We ran B2GP-PLYP-D3(BJ)//ωB97X-D3(BJ) on electron-impact ion-pair formation from gas-phase GeBr2I2 giving GeBr2I⁺ and I⁻ (remark: not checked against measurements) and found that its thermochemical threshold energy at 0 K is 7.36 eV.
We ran r²SCAN on HSE06 geometries on Si incorporated on the Ga sublattice adjacent to the O self-interstitial in monoclinic gallium sesquioxide (charge 0, spin 1/2, on the Ga site with 4 O at a mean 1.84 Å, about C1 symmetry, nucleus: O with 3 Ga at 1.81 to 1.94 Å, 4.43 Å from the atom with the most spin) (remark: this charge is never the stable one; in a test radical the isotropic part was over 25% off the all-electron value) and found that its isotropic ¹⁷O hyperfine coupling a is -13.8 MHz and its axial ¹⁷O hyperfine coupling b (A∥ = a + 2b) is -3.71 MHz.
We ran ωB97M-V//ωB97X-D3(BJ) on the gas-phase dissociation ZrCl3I⁻ → ZrCl2I + Cl⁻ (remark: not checked against measurements) and found that its dissociation energy at 0 K is 3.12 eV.
When one Ni atom on free-standing monolayer 1T-TiS2 with one S vacancy in the upper face is calculated with RPBE on r²SCAN+rVV10 geometries (remark: not checked against measurements), the barrier to pass through the sheet from where it lands (from above) is 1.10 eV and the barrier to pass through the sheet from where it lands (from below) is 1.67 eV.